Simulation summary

compound  symmetry  theory  remark  result
1L-HfSSe/1L-InSe  -  r2SCAN+rVV10  -  binding energy Eb 12.8 meV/Å²; interlayer separation 3.48 Å; dipole-induced potential step at the interface 0.0443 eV
FeNi3(110) (Pm-3m)/RbCaF3(110) (Pm-3m) interface  -  r2SCAN+rVV10  -  minimum interfacial distance 1.95 Å; interfacial dipole shift 1.08 eV
Ti(0001) on BaF2(110) (fluorite structure)  -  r2SCAN+rVV10 with HSE06 band edges  -  electron barrier height 1.60 eV
Sc2C(01-11) (P-3m1)/YScO3(100) (Pnma) interface  -  r2SCAN+rVV10  this method failed a lab check: work of separation  work of separation 2.19 J/m²
barium tritelluride (BaTe3)  P-42_1m, #113  derived from HSE06 and from an estimate of the branch point (r2SCAN+rVV10)  -  shifted branch-point energy relative to the conduction band minimum -0.776 eV
Cu2ZnSiS4(010) (Pmn2_1)/NaInSe2(01-12) (R-3m) heterojunction  -  r2SCAN+rVV10 with HSE06 band edges  -  valence band offset (film relative to the substrate) 1.14 eV; conduction band offset (film relative to the substrate) 2.06 eV
AgLaOS(001) (P4/nmm)/BP(100) (F-43m) heterojunction  -  r2SCAN+rVV10 with HSE06 band edges  -  valence band offset (film relative to the substrate) -0.232 eV; conduction band offset (film relative to the substrate) 0.211 eV
Zr(0001) (P6_3/mmc)/Zr2Ni(101) (I4/mcm) interface  -  r2SCAN+rVV10  -  work of separation 3.32 J/m²; minimum interfacial distance 2.60 Å; contact potential difference (CPD) 0.804 eV
Li(100) (Im-3m)/Ru7B3(10-10) (P6_3mc) interface  -  r2SCAN+rVV10  -  work of separation 2.98 J/m²; minimum interfacial distance 2.22 Å; contact potential difference (CPD) -1.73 eV
Th3Sb4(110) (I-43d)/Si(110) (Fd-3m) interface  -  r2SCAN+rVV10  -  work of separation 1.71 J/m²; minimum interfacial distance 2.52 Å; interfacial dipole shift -0.664 eV
ZrSi2(010) (Cmcm)/Cu2ZnGeS4(001) (I-42m) interface  -  r2SCAN+rVV10  -  minimum interfacial distance 2.30 Å; interfacial dipole shift -0.134 eV
R-3m KSmS2(10-14) on Fm-3m SrS(100)  -  r2SCAN+rVV10 with HSE06 band edges  4f levels left out  valence band offset (film relative to the substrate) 0.123 eV; conduction band offset (film relative to the substrate) -0.203 eV
Ag(100) (Fm-3m)/HfZrO4(110) (P-1) [baddeleyite (110)] interface, fit 2  -  r2SCAN+rVV10  -  minimum interfacial distance 2.39 Å; interfacial dipole shift 0.717 eV
NbN(100) (Fm-3m)/BeO2H2(001) (P2_12_12_1) interface  -  r2SCAN+rVV10  -  minimum interfacial distance 2.01 Å; interfacial dipole shift 0.353 eV
LiGa(110) (Fd-3m) on top of LaYO3(001) (Pnma)  -  r2SCAN+rVV10 with HSE06 band edges  this method failed a lab check: a barrier's change between two metals on one substrate  electron barrier height 2.90 eV; hole barrier height 3.45 eV
I4/mcm TiSb2(110) on Fddd TiSi2(010)  -  r2SCAN+rVV10  -  work of separation 2.33 J/m²; minimum interfacial distance 2.55 Å; contact potential difference (CPD) 0.267 eV
Pm-3m LaAlO3(110) on P-3m1 CaMg2As2(0001)  -  r2SCAN+rVV10 with HSE06 band edges  -  valence band offset (film relative to the substrate) -3.56 eV; conduction band offset (film relative to the substrate) -0.538 eV
MgPd(100) (Pm-3m)/Rh2S3(100) (Pbcn) interface  -  r2SCAN+rVV10  this method failed a lab check: work of separation  work of separation 2.30 J/m²
CsO(011) (Immm)/Al2O3(0001) (R-3c) heterojunction  -  r2SCAN+rVV10 with HSE06 band edges  -  valence band offset (film relative to the substrate) 2.93 eV; conduction band offset (film relative to the substrate) -2.04 eV
TiTe2–1L MoSSe (Se side down) interface  -  r2SCAN+rVV10  -  work of adhesion W_adh for rigid separation 0.277 J/m²; interface distance d 3.63 Å; contact work function 5.03 eV; sheet-induced vacuum level shift 0.660 eV
1L-MoSeTe/1L-Mo0.75W0.25S2  -  r2SCAN+rVV10 with HSE06 band edges  -  conduction band offset (top layer relative to the bottom layer) 0.626 eV
1L-ZrSe3/1L-GaS  -  r2SCAN+rVV10  -  binding energy Eb 14.4 meV/Å²; interlayer separation 3.51 Å; dipole-induced potential step at the interface 0.0153 eV
Pnma IrSi(011) on P42/mnm SnO2(101)  -  r2SCAN+rVV10 with HSE06 band edges  this method failed a lab check: a barrier's change between two metals on one substrate  electron barrier height -0.0529 eV; hole barrier height 2.91 eV
In0.3125Ga0.6875As0.3125Sb0.6875/Al0.0625Ga0.9375As0.125Sb0.875 on InAs(001)  -  HSE06+SOC  -  valence band offset (first layer relative to the second layer) -0.0394 eV; calculated band gap Eg of the second layer 0.565 eV
Bi4Se3(0001) (R-3m)/Ca2SnO4(010) (Pbam) interface  -  r2SCAN+rVV10  this method failed a lab check: work of separation  work of separation 0.503 J/m²
Sr3GeO(100) (Pnma)/Ho2O3(110) (Ia-3) heterojunction  -  r2SCAN+rVV10 with HSE06 band edges  4f levels left out  valence band offset (film relative to the substrate) 4.16 eV; conduction band offset (film relative to the substrate) -0.719 eV
NdGa2(10-11) (P6/mmm)/TlSbTe2(0001) (R-3m) interface  -  r2SCAN+rVV10  this method failed a lab check: work of separation  work of separation 0.572 J/m²
Hf4N3  R-3m, #166  r²SCAN  -  E_form -1.72 eV atom⁻¹
TiC(100) (Fm-3m) on top of Th3P4(100) (I-43d)  -  r2SCAN+rVV10 with HSE06 band edges  this method failed a lab check: a barrier's change between two metals on one substrate  electron barrier height -0.288 eV; hole barrier height 0.834 eV
Ge2LaMg6  C2/m, #12  r²SCAN  -  bulk modulus B0 47 GPa
PbF2(111) (Fm-3m)/InP(111)B (F-43m) interface, fit 2  -  r2SCAN+rVV10  -  work of separation 0.497 J/m²; minimum interfacial distance 2.26 Å; interfacial dipole shift -0.445 eV
1L-MgCl2/1L-WTe2  -  HSE06 with r2SCAN's spin-orbit shift  -  calculated band gap Eg of the bottom layer 1.14 eV; calculated band gap Eg of the top layer 7.44 eV